PET-OMat-S (machine-learned potential) run on intermetallic Ta2RhRu [No. 123] finished: c44 = 59.52 GPa, Poisson's ratio from the Hill-averaged bulk and shear moduli = 0.380, longitudinal sound velocity vl (polycrystalline) = 4.650 km/s, transverse sound velocity vt of the polycrystalline aggregate = 2.045 km/s, Debye temperature derived from elastic moduli = 272.5 K
MGGAC run on Ga2FeAsS3 [No. 8], using the Ga2AlAsS3 cell parameters finished: magnetic moment per atom = 0.71 μ_B/atom
HSE06 run on tin oxide Sn2O [No. 164] finished: calculated band gap Eg = 0.00 eV
r2SCAN run on ScTaTi2P2 [I4mm] finished: calculated band gap Eg = 0.00 eV